DFT results

Zr2Mn2C3 (C2/m)
functional: r²SCAN
shear modulus: 126 GPa
Young's modulus: 297 GPa
Poisson ratio: 0.18
density: 6.35 g/cm³
hydrostatic bulk modulus: 153 GPa
universal anisotropy index: 0.29

ZnPdTi₂ (I4/mmm)
functional: r²SCAN
shear modulus: 43.8 GPa
Young's modulus: 119 GPa
Poisson ratio: 0.35
density: 7.20 g/cm³
hydrostatic bulk modulus: 133 GPa
universal anisotropy index: 2.5

Ca3Pd2Cu7 (R-3m)
functional: r²SCAN
shear modulus: 35.0 GPa
Young's modulus: 93.1 GPa
Poisson ratio: 0.33
density: 6.61 g/cm³
hydrostatic bulk modulus: 91.1 GPa
universal anisotropy index: 0.09

Cu₂RuSc₃ (P4/mmm)
functional: r²SCAN
shear modulus: 50.6 GPa
Young's modulus: 131 GPa
Poisson ratio: 0.30
density: 5.99 g/cm³
hydrostatic bulk modulus: 109 GPa
universal anisotropy index: 0.03

antifluorite Rb2Te (Fm-3m)
functional: r2SCAN+rVV10
shear modulus: 5.3 GPa
Young's modulus: 14.0 GPa
Poisson ratio: 0.33
density: 3.26 g/cm³
hydrostatic bulk modulus: 13.4 GPa
universal anisotropy index: 0.03
lab value: Rb2Te (phase not stated): density = 3.62 g/cm³ (pycnometric)

Sc₈CS₄ (R3̄m)
functional: r²SCAN
shear modulus: 53.9 GPa
Young's modulus: 134 GPa
Poisson ratio: 0.24
density: 3.36 g/cm³
hydrostatic bulk modulus: 86.3 GPa
universal anisotropy index: 0.06

Pt₅HfP (P4/mmm)
functional: r²SCAN
shear modulus: 64.3 GPa
Young's modulus: 177 GPa
Poisson ratio: 0.37
density: 17.8 g/cm³
hydrostatic bulk modulus: 234 GPa
universal anisotropy index: 0.49

WTiZnO₆ (P3̄1c)
functional: r²SCAN
shear modulus: 64.2 GPa
Young's modulus: 169 GPa
Poisson ratio: 0.32
density: 6.66 g/cm³
hydrostatic bulk modulus: 146 GPa
universal anisotropy index: 1.2

rhombohedral P
functional: r2SCAN+rVV10
shear modulus: 69.2 GPa
Young's modulus: 155 GPa
Poisson ratio: 0.12
density: 3.26 g/cm³
hydrostatic bulk modulus: 57.6 GPa
universal anisotropy index: 2.2
lab value: bulk modulus = 46 GPa (rhombohedral, powder, high-pressure phase, extrapolated to zero pressure, diamond anvil XRD); P (plastic crystal phase): shear modulus = 1.8 GPa; P (white, I-43m): Young's modulus = 4.61 GPa, Poisson's ratio = 0.335; P (white, cubic, I-43m): density = 1.823 g/cm³

NbS₂ (R3m)
functional: r2SCAN+rVV10
shear modulus: 27.7 GPa
Young's modulus: 70.0 GPa
Poisson ratio: 0.26
density: 4.43 g/cm³
hydrostatic bulk modulus: 38.8 GPa
universal anisotropy index: 6.4
lab value: NbS2 (phase not stated): bulk modulus = 57 GPa; NbS2 (rhombohedral, R3m): density = 4.4 g/cm³ (298 K)

RuTi₂Hf (Immm)
functional: r²SCAN
shear modulus: 80.7 GPa
Young's modulus: 205 GPa
Poisson ratio: 0.27
density: 9.17 g/cm³
hydrostatic bulk modulus: 150 GPa
universal anisotropy index: 0.08

ScCuCaS₃ (P2₁/m)
functional: r²SCAN
shear modulus: 37.6 GPa
Young's modulus: 95.4 GPa
Poisson ratio: 0.27
density: 3.47 g/cm³
hydrostatic bulk modulus: 67.7 GPa
universal anisotropy index: 0.63

Al₄GaRu₅ (P4/mmm)
functional: r²SCAN
shear modulus: 115 GPa
Young's modulus: 295 GPa
Poisson ratio: 0.28
density: 8.52 g/cm³
hydrostatic bulk modulus: 223 GPa
universal anisotropy index: 0.19

Mn₂ScSi₂ (I4/mmm)
functional: r²SCAN
shear modulus: 80.1 GPa
Young's modulus: 201 GPa
Poisson ratio: 0.25
density: 4.78 g/cm³
hydrostatic bulk modulus: 136 GPa
universal anisotropy index: 0.79

Mo₃Nb₃Ta₂ (Immm)
functional: r²SCAN
shear modulus: 66.5 GPa
Young's modulus: 181 GPa
Poisson ratio: 0.36
density: 11.3 g/cm³
hydrostatic bulk modulus: 213 GPa
universal anisotropy index: 1.1

BaMoTeO5F2 (P21/c)
functional: r²SCAN
shear modulus: 21.0 GPa
Young's modulus: 53.7 GPa
Poisson ratio: 0.28
density: 5.20 g/cm³
hydrostatic bulk modulus: 37.3 GPa
universal anisotropy index: 1.6